Simulation summary

MoCo2Cu in I4/mmm by HSE03 => bulk modulus B 259 GPa
In6GaN7 in Imm2, neutral In interstitial, 28-atom cell, from the pure elements by r2SCAN meta-GGA => formation energy E_f 5.82 eV
SrO2(100) surface in Immm, 18.9 Å thick film by r2SCAN+D3(BJ)-ATM => electron affinity 1.27 eV
Sn3Ge4S3Te4 in Cm, neutral S antisite on the Te site (site 3 of 4), 42-atom cell, chemical potentials of the pure elements by r2SCAN meta-GGA => formation energy E_f -0.31 eV
BaSiO3 in P212121, Si-site Cr, substituted fraction x = 1/8 by HSE06 hybrid DFT => lattice parameter a 4.571 angstrom, b-axis length 5.633 angstrom, unit cell dimension c 12.64 angstrom, doped-site bond distance d_avg, averaged over the 4 nearest neighbours 1.764 angstrom, relative change in volume per atom 0.562 %
Ga4Al2P3As3 in P-4m2 by HSE06 hybrid DFT => calculated widest DOS gap near the Fermi level EF 1.899 eV, calculated highest occupied to lowest unoccupied eigenvalue gap 1.899 eV
Fe11BrO16 in Pmm2 by r2SCAN meta-GGA => lattice parameter a 6.010 angstrom, b-axis length 6.130 angstrom, unit cell dimension c 8.575 angstrom
Pt5S4Se5Te in P3m1, neutral Pt vacancy defect (site 4 of 5), 45-atom cell, chemical potentials of the pure elements by SOGGA (remark: doubtful: it includes the strain energy of another functional's geometry) => formation energy E_f 2.98 eV
Sr2MgBi2 in Cmc21 by QSGW => calculated E_gap 1.29 eV
MoVS3Te in P3m1 by rVV10 => density of states N(E) averaged over approximately EF ± 0.4 eV 0.342 states/eV per atom, spin polarization near EF -32.63 %, isotropic shear modulus μ (Hill approximation) 28.15 GPa, Hill Young's modulus EH 71.35 GPa, elastic stiffness c11 161.0 GPa, elastic stiffness c12 46.77 GPa
Ti3Nb2Al2(0001) surface in R-3m, 13.3 Å thick film by SCAN+rVV10 => density of states N(E) averaged over approximately EF ± 0.2 eV 1.097 states/eV per atom
Ag3NbS2Se2 in Cmm2 by DD-r2SCANH => calculated widest DOS gap near the Fermi level EF 2.845 eV, calculated highest occupied to lowest unoccupied eigenvalue gap 2.845 eV